Calculated properties

We ran r²SCAN on chalcopyrite copper aluminium diselenide (space group I$\bar{4}$2d) and found that its calculated density is 4.77 g/cc, its E$_{compound}$ − E$_{competing}$ phases is -37 meV/atom and its cohesive energy (E$_{coh}$) is 3.89 eV/atom. As measured, it has a density of 4.7 g/cm³ (chalcopyrite). We ran r²SCAN on Ca$_4$PdCu$_3$ (space group Pmm2) and found that its calculated density is 4.03 g/cc, its E$_{compound}$ − E$_{competing}$ phases is 8 meV/atom, its cohesive energy (E$_{coh}$) is 3.28 eV/atom and its density of states at the Fermi level is 0.40 per eV per atom. We ran r²SCAN on niobium subnitride (Nb$_2$N) (space group P$\bar{3}$m1) and found that its calculated density is 8.08 g/cc, its cohesive energy (E$_{coh}$) is 6.80 eV/atom and its density of states at the Fermi level is 0.398 per eV per atom. As measured, Nb2N (hexagonal, P63/mmc) has a density of 8.31 g/cm³ (theoretical density). When Ca$_3$SnSe$_4$ (space group P4/mmm) is calculated with r2SCAN+rVV10, the calculated density is 4.40 g/cc, the E$_{compound}$ − E$_{competing}$ phases is 22 meV/atom and the cohesive energy (E$_{coh}$) is 4.47 eV/atom. We ran r2SCAN+rVV10 on Cu$_2$GaAlO$_4$ (space group P$\bar{3}$m1) and found that its calculated density is 5.80 g/cc, its E$_{compound}$ − E$_{competing}$ phases is 9 meV/atom and its cohesive energy (E$_{coh}$) is 5.23 eV/atom. We ran r²SCAN on W$_2$OsAl$_2$ (space group I4/mmm) and found that its calculated density is 13.73 g/cc, its E$_{compound}$ − E$_{competing}$ phases is 399 meV/atom, its cohesive energy (E$_{coh}$) is 6.23 eV/atom and its density of states at the Fermi level is 0.44 per eV per atom. We ran r2SCAN+rVV10 on Sc$_2$TaN$_3$ (space group Pnma) and found that its calculated density is 8.00 g/cc, its E$_{compound}$ − E$_{competing}$ phases is 85 meV/atom, its cohesive energy (E$_{coh}$) is 7.14 eV/atom and its density of states at the Fermi level is 0.25 per eV per atom. We ran r²SCAN on HfCoSn (space group P$\bar{6}$2c) (NM calculation) and found that its calculated density is 11.55 g/cc, its cohesive energy (E$_{coh}$) is 5.14 eV/atom and its density of states at the Fermi level is 0.459 per eV per atom. We ran r2SCAN+rVV10 on BaIn$_2$Te$_2$S$_2$ (space group Cccm) and found that its calculated density is 4.87 g/cc, its E$_{compound}$ − E$_{competing}$ phases is 47 meV/atom and its cohesive energy (E$_{coh}$) is 3.75 eV/atom. We ran r²SCAN on CaNb3O6 (space group Immm) and found that its calculated density is 5.65 g/cc, its E$_{compound}$ − E$_{competing}$ phases is 12 meV/atom and its cohesive energy (E$_{coh}$) is 6.72 eV/atom. When Pt5Se4 (space group P21/c) is calculated with r²SCAN, the calculated density is 12.69 g/cc, the E$_{compound}$ − E$_{competing}$ phases is -39 meV/atom, the cohesive energy (E$_{coh}$) is 4.65 eV/atom and the density of states at the Fermi level is 0.31 per eV per atom. In experiments on Pt5Se4 (P21/c), the density is 13.02 g/cm³ (luberoite, calculated from X-ray cell). We ran r2SCAN+rVV10 on CaPtCu (space group Imma) and found that its calculated density is 9.60 g/cc, its E$_{compound}$ − E$_{competing}$ phases is -18 meV/atom, its cohesive energy (E$_{coh}$) is 4.83 eV/atom and its density of states at the Fermi level is 0.26 per eV per atom.